Simulation summary

bare a-HfO$_2$, reaction [C6H5N]H* + MoO2Cl2 → [C6H5N]MoO2Cl* + HCl at a full inhibitor layer of aniline (bound by aniline → C6H6N* + H*; 1.7 per nm²), less one molecule per cell,, 1.19 nm² supercell
functional: HSE06-D3(BJ)//r²SCAN+rVV10
remark: not checked against measurements; one patch of a glass that a learned potential made; the reference layer relaxed to a lower form
ΔE$_{rxn}$ (separated reactants → separated products): -0.91 eV